With GGA-PBEsol, we obtain for CaMgHg₂Al₂ (P3̄m1) a density of states within about 0.2 eV of the Fermi level of 0.341 states/eV per atom.

Calculations on ilmenite-type LiNbO3 (R-3) (+1.5% uniaxial strain along [1-100]) with HSE (remark: doubtful) yield a hole mass (harmonic mean over directions) of 1.714 m_e.

Calculations on SiH₄ (C2/c) (at 2 GPa) with r2SCAN-L yield a mean electron mass of 0.58 m_e.

With PET-MAD-S 1.6 (machine-learned potential), we obtain for BaNbS₃ (Pm3̄m) (+1.5% biaxial strain in the (001) plane) an energy relative to the unstrained cell of 4.831 meV/atom and a mean in-plane stress, positive in tension of 2.151 GPa.

Calculations on C2H6Zn (P21/c) (on the lattice of C2H6Cd) with LDA yield a computed smallest direct gap of 4.414 eV.

Calculations on Sn₂Ge₃O₈ (C2/m) (on the lattice of Zn2Ge3O8) with LDA yield a computed smallest direct gap of 1.620 eV.

With TPSS, we obtain for BAlN2 (Pca21) a volume of 8 Å³/atom.

With r2SCAN+rVV10, we obtain for SnH₃BrClF (Pnma) an energy of formation of -0.4 eV/atom.